Calculated properties

| Formula | Space group | System | Functional | Remark | Result |
|---|---|---|---|---|---|
| orthorhombic Pd$_{4}$Ag$_{3}$Hg | Amm2 | - | r2SCAN | - | E$_{f}$ -0.11 eV atom⁻¹ |
| rhombohedral thulium(III) formate | R3m | - | r2SCAN+rVV10 | 4f moments left out | magnetization M 0.00 μB per atom |
| tetragonal Ti$_{3}$AlGeSi$_{4}$ | I4$_{1}$/amd | (110)-oriented surface | r2SCAN | - | electron work function 4.22 eV |
| hexagonal Hf$_{3}$In$_{2}$B$_{4}$ | P$\bar{6}$m2 | - | r2SCAN | - | E$_{f}$ -0.75 eV atom⁻¹ |